| Compound | Space group | System | Theory | Result |
|---|---|---|---|---|
| UAg2Si2 | P4/nmm | - | DFT-PBEsol | magnetization M 0.5 Bohr magnetons per atom |
| Heusler-type trimanganese silicide | - | +1% (001) biaxial strain, out-of-plane dimension fixed | DFT (LDA) | magnetization M 0.3 Bohr magnetons per atom |
| WPt₂Se₃Te₃ | Cm | pressure: 4 GPa | DFT-HSE06 | calculated energy band gap 0.0 eV |
| Sc₂Al | P6₃/mmc | biaxially strained by -0.5% in the (101̄0) plane | DFT-PBEsol | V/N 21 Å3/atom |